Computed values

Formula, Symmetry, System, Functional, Electron work function [eV]
rhombohedral Mg4Pt2Ag(10-11) surface, "R-3m, no. 166", 11.5 Å thick film, HSEsol, 3.51